Crystal, Space group, Theory, Result
Ba5Hf3Sb2O15, C2/m, r²SCAN, computed Kane energy EP of the lowest direct interband transition 0.04 eV
alpha-ZrNCl, Pmmn, r2SCAN+D4, computed Kane energy EP of the lowest direct interband transition 1.80 eV; computed blueshift of the optical absorption onset from the electronic band gap 0.00 eV